Cl6 Cr1 K2 Mn1 (I4/m, no. 87) | r2SCAN+U+rVV10 | Cr–Cl nearest-neighbor distance 2.40 Å | Mn–Cl nearest-neighbor distance 2.49 Å | K–Cl nearest-neighbor distance 3.20 Å
BaCu4As2 (Cmmm) | DFT-r2SCAN | unscreened intraband plasma energy 4.31 eV | lowest unscreened intraband plasma energy over electric-field directions 2.80 eV | lowest plasmon excitation energy 1.54 eV | spectral width of the transmission window above the plasmon 0.00 eV | solar absorptance at zero transmittance 53 % | fraction of daylight transmitted by a 10-nm-thick film 37 %